Simulation summary

HSE06-D3(BJ)//r2SCAN+rVV10 run on amorphous SiO2 surface with 4.1 OH nm⁻², etch step (*O)SiF3 + HF(g) + NH3(g) → *OH + NH3(g) + SiF4(g) (HF breaking the last Si-O back bond, with NH3 as the proton's relay; once the site has reacted with 1 HF), at a site where one Si atom starts bonded to F at 1.56, F at 1.57, F at 1.57, O at 1.59 Å, 1.45 nm² cell (remark: r2SCAN+rVV10 missed its lab check on barriers; a barrierless path may exist; a higher saddle may lie on the way; one patch of a glass that a learned potential made; one site of one small amorphous model; the product is barely a minimum; the saddle covers only a later part of the step; the saddle covers only part of the step; the surface is metastable, as it has a lower form) finished: E_a,rev (from the adsorbed products) = 0.03 eV